PET-MAD-S 1.6+D3(BJ) (machine-learned potential) run on P2Se in P21/m finished: Hill-averaged shear modulus G_H = 26.49 GPa, Young's modulus E in the Hill approximation = 60.51 GPa, VRH Poisson's ratio = 0.142
PET-OMAD-S (machine-learned potential) run on As5 B2 Ga2 In1 in R3m finished: Hill-averaged shear modulus G_H = 41.35 GPa, Young's modulus E in the Hill approximation = 105.0 GPa, C11 = 122.0 GPa, C12 = 45.26 GPa, C13 = 45.03 GPa, C33 = 179.2 GPa
MACE-MPA-0+D3(BJ) (machine-learned potential) run on Ca2AgO6I in R3 finished: Hill-averaged shear modulus G_H = 23.31 GPa, Young's modulus E in the Hill approximation = 62.34 GPa, C11 = 149.1 GPa, C12 = 94.73 GPa, C13 = 43.27 GPa, C33 = 48.99 GPa
MACE-MPA-0 (machine-learned potential) run on Ru1 Ta2 Zr2 in I4/mmm finished: Hill-averaged shear modulus G_H = 44.09 GPa, Young's modulus E in the Hill approximation = 118.0 GPa, C11 = 228.3 GPa, C12 = 91.04 GPa, C13 = 100.7 GPa, C33 = 119.2 GPa
PBEsol run on Hf1 Rh1 Sc1 Zn1 in P4mm finished: Hill-averaged shear modulus G_H = 42.15 GPa, Young's modulus E in the Hill approximation = 113.3 GPa, C11 = 148.5 GPa, C12 = 115.4 GPa, C13 = 101.8 GPa, C33 = 158.5 GPa
PET-OMAD-S (machine-learned potential) run on HfNbCN in P4/mmm finished: Hill-averaged shear modulus G_H = 155.8 GPa, Young's modulus E in the Hill approximation = 389.4 GPa, C11 = 492.6 GPa, C12 = 210.5 GPa, C13 = 100.8 GPa, C33 = 529.8 GPa
SevenNet-0 (machine-learned potential) run on Mg3Sc4Rh in P4/mmm (remark: doubtful: it relaxed to a cell whose proportions differ from the given one's by over 8%) finished: Hill-averaged shear modulus G_H = 13.20 GPa, Young's modulus E in the Hill approximation = 36.87 GPa, C11 = 85.23 GPa, C12 = 58.11 GPa, C13 = 57.19 GPa, C33 = 55.57 GPa
rVV10 run on Al3 Cl4 In1 O4 in Fmm2 finished: Hill-averaged shear modulus G_H = 29.36 GPa, Young's modulus E in the Hill approximation = 73.27 GPa, highest phonon frequency at q = 0 for the cell used in the calculation = 765.2 1/cm, mixing energy relative to InOCl and AlOCl in the Pmmn structure = 36.05 meV atom⁻¹, VRH Poisson's ratio = 0.248
LDA run on Mg1 O1 finished: Hill-averaged shear modulus G_H = 136.6 GPa, Young's modulus E in the Hill approximation = 324.3 GPa, C11 = 327.3 GPa, C12 = 95.61 GPa, C44 = 152.5 GPa, VRH Poisson's ratio = 0.187; vs observed: shear modulus 128 GPa (cubic, polycrystal, 293 K), Young's modulus 310 GPa (ceramic, typical value), C11 289.2 GPa (single crystal, 298 K), C12 95.36 GPa (single crystal, 298 K), C44 155 GPa, Poisson's ratio 0.18 (rock salt, 293 K)
PBEsol run on I8 K1 Rb3 in Cm finished: Hill-averaged shear modulus G_H = 3.02 GPa, Young's modulus E in the Hill approximation = 8.16 GPa, VRH Poisson's ratio = 0.349, longitudinal wave velocity of the polycrystalline aggregate = 1.863 km s⁻¹, v_t (polycrystal) = 0.896 km s⁻¹
MACE-MPA-0 (machine-learned potential) run on S1 Sb2 Se2 in Pnnm finished: Hill-averaged shear modulus G_H = 13.58 GPa, Young's modulus E in the Hill approximation = 32.29 GPa, highest phonon frequency at q = 0 for the cell used in the calculation = 217.4 1/cm, VRH Poisson's ratio = 0.189, longitudinal wave velocity of the polycrystalline aggregate = 2.706 km s⁻¹, v_t (polycrystal) = 1.676 km s⁻¹
PBEsol run on Pb2GeSiO8 in C2/m finished: Hill-averaged shear modulus G_H = 77.62 GPa, Young's modulus E in the Hill approximation = 203.1 GPa, VRH Poisson's ratio = 0.308, longitudinal wave velocity of the polycrystalline aggregate = 5.944 km s⁻¹, v_t (polycrystal) = 3.131 km s⁻¹, θ_D from elastic constants = 465.3 K
PET-MAD-S 1.6+D3(BJ) (machine-learned potential) run on Mg3CdAt8 in I-42m finished: Hill-averaged shear modulus G_H = 5.10 GPa, Young's modulus E in the Hill approximation = 13.57 GPa, highest phonon frequency at q = 0 for the cell used in the calculation = 272.6 1/cm, mixing energy relative to MgAt2 and CdAt2 in the P42/nmc structure = 0.706 meV atom⁻¹, VRH Poisson's ratio = 0.331
SevenNet-0 (machine-learned potential) run on CoNi2Ru in I4/mmm finished: Hill-averaged shear modulus G_H = 61.50 GPa, Young's modulus E in the Hill approximation = 169.0 GPa, highest phonon frequency at q = 0 for the cell used in the calculation = 254.5 1/cm, mixing energy relative to CoNi3 and CoRu3 in the P4/mmm structure = 11.29 meV atom⁻¹, VRH Poisson's ratio = 0.374, longitudinal wave velocity of the polycrystalline aggregate = 5.567 km s⁻¹
PET-MAD-S 1.6 (machine-learned potential) run on Cu1 Nb3 in Cmmm finished: Hill-averaged shear modulus G_H = 43.85 GPa, Young's modulus E in the Hill approximation = 119.6 GPa, VRH Poisson's ratio = 0.363, longitudinal wave velocity of the polycrystalline aggregate = 4.882 km s⁻¹, v_t (polycrystal) = 2.261 km s⁻¹, θ_D from elastic constants = 297.4 K
PET-OMat-S (machine-learned potential) run on Ag1 Ga1 Ni2 in I4/mmm finished: Hill-averaged shear modulus G_H = 39.62 GPa, Young's modulus E in the Hill approximation = 109.0 GPa, C11 = 181.5 GPa, C12 = 122.6 GPa, C13 = 133.3 GPa, C33 = 175.1 GPa
r2SCAN run on Ba2 Ge1 in Fm-3m finished: Hill-averaged shear modulus G_H = 11.32 GPa, Young's modulus E in the Hill approximation = 28.87 GPa, C11 = 48.36 GPa, C12 = 7.94 GPa, C44 = 7.52 GPa, highest phonon frequency at q = 0 for the cell used in the calculation = 128.1 1/cm
PET-OMat-S (machine-learned potential) run on As2 Pd1 Ti6 in P-62m finished: Hill-averaged shear modulus G_H = 56.86 GPa, Young's modulus E in the Hill approximation = 149.3 GPa, C11 = 211.4 GPa, C12 = 101.4 GPa, C13 = 102.0 GPa, C33 = 170.9 GPa
PBEsol run on Ba2AgO2F in R-3m finished: Hill-averaged shear modulus G_H = 12.86 GPa, Young's modulus E in the Hill approximation = 35.55 GPa, C11 = 78.33 GPa, C12 = 51.33 GPa, C13 = 38.74 GPa
PET-OMAD-S+D3(BJ) (machine-learned potential) run on MgGa4As4Se in R3m finished: Hill-averaged shear modulus G_H = 28.88 GPa, Young's modulus E in the Hill approximation = 75.45 GPa, C11 = 115.2 GPa, C12 = 43.13 GPa, C13 = 35.42 GPa, C33 = 125.1 GPa
PET-OMat-S (machine-learned potential) run on Hf2W in C2/m finished: Hill-averaged shear modulus G_H = 48.27 GPa, Young's modulus E in the Hill approximation = 128.2 GPa, VRH Poisson's ratio = 0.328, longitudinal wave velocity of the polycrystalline aggregate = 3.554 km s⁻¹, v_t (polycrystal) = 1.797 km s⁻¹, θ_D from elastic constants = 220.9 K
LDA run on Ga2 Sn1 Te1 in I-42d finished: Hill-averaged shear modulus G_H = 26.74 GPa, Young's modulus E in the Hill approximation = 67.56 GPa, C11 = 71.70 GPa, C12 = 36.78 GPa, C13 = 34.38 GPa, C33 = 73.02 GPa
MACE-MPA-0 (machine-learned potential) run on Ga1 Nb1 O6 Pb2 in P4/mmm finished: Hill-averaged shear modulus G_H = 73.51 GPa, Young's modulus E in the Hill approximation = 191.3 GPa, C11 = 280.0 GPa, C12 = 104.0 GPa, C13 = 110.6 GPa, C33 = 235.9 GPa
LDA run on Al1 Sb1 Se3 in R3m finished: Hill-averaged shear modulus G_H = 22.49 GPa, Young's modulus E in the Hill approximation = 57.53 GPa, C11 = 101.9 GPa, C12 = 40.17 GPa, C13 = 22.92 GPa
PBEsol run on In5PSb4 in I-4 finished: Hill-averaged shear modulus G_H = 22.27 GPa, Young's modulus E in the Hill approximation = 57.62 GPa, C11 = 71.38 GPa, C12 = 31.28 GPa, C13 = 36.62 GPa, C33 = 66.63 GPa
PET-MAD-S 1.6 (machine-learned potential) run on Ge1 Si1 Zr4 in I422 finished: Hill-averaged shear modulus G_H = 69.85 GPa, Young's modulus E in the Hill approximation = 173.3 GPa, C11 = 191.2 GPa, C12 = 72.24 GPa, C13 = 70.51 GPa, C33 = 193.4 GPa
PET-OMat-S (machine-learned potential) run on SrMg6Ga2 in P4/mmm finished: Hill-averaged shear modulus G_H = 21.06 GPa, Young's modulus E in the Hill approximation = 53.16 GPa, C11 = 63.42 GPa, C12 = 20.98 GPa, C13 = 29.58 GPa, C33 = 48.90 GPa
PET-OMat-S (machine-learned potential) run on HfZr2Ti3Al6 in C2/m finished: Hill-averaged shear modulus G_H = 58.43 GPa, Young's modulus E in the Hill approximation = 147.7 GPa, highest phonon frequency at q = 0 for the cell used in the calculation = 304.6 1/cm, mixing energy relative to HfTiAl2 and ZrTiAl2 in the P4/mmm structure = 0.766 meV atom⁻¹, VRH Poisson's ratio = 0.264, longitudinal wave velocity of the polycrystalline aggregate = 5.916 km s⁻¹
MACE-MPA-0 (machine-learned potential) run on Cd1 Pt4 Sc2 Zn1 in Cmmm finished: Hill-averaged shear modulus G_H = 57.43 GPa, Young's modulus E in the Hill approximation = 153.4 GPa, highest phonon frequency at q = 0 for the cell used in the calculation = 255.1 1/cm, mixing energy relative to ScPt2Zn and ScPt2Cd in the I4/mmm structure = 6.687 meV atom⁻¹, VRH Poisson's ratio = 0.336, longitudinal wave velocity of the polycrystalline aggregate = 4.230 km s⁻¹
PET-OMAD-S (machine-learned potential) run on Ti4CN3 in Cmmm finished: Hill-averaged shear modulus G_H = 182.6 GPa, Young's modulus E in the Hill approximation = 450.5 GPa, VRH Poisson's ratio = 0.233, longitudinal wave velocity of the polycrystalline aggregate = 9.849 km s⁻¹, v_t (polycrystal) = 5.808 km s⁻¹, θ_D from elastic constants = 907.5 K
MACE-MPA-0 (machine-learned potential) run on Ba1 O3 Sr2 in Cmcm finished: Hill-averaged shear modulus G_H = 35.92 GPa, Young's modulus E in the Hill approximation = 92.05 GPa, highest phonon frequency at q = 0 for the cell used in the calculation = 417.0 1/cm, mixing energy relative to BaO and SrO in the P63/mmc structure = 19.06 meV atom⁻¹, VRH Poisson's ratio = 0.281, longitudinal wave velocity of the polycrystalline aggregate = 4.737 km s⁻¹
EAM (force field) run on Al6 Mo1 Ti4 W1 in C2/m finished: Hill-averaged shear modulus G_H = 17.54 GPa, Young's modulus E in the Hill approximation = 48.88 GPa, highest phonon frequency at q = 0 for the cell used in the calculation = 291.3 1/cm, VRH Poisson's ratio = 0.393, longitudinal wave velocity of the polycrystalline aggregate = 4.455 km s⁻¹, v_t (polycrystal) = 1.867 km s⁻¹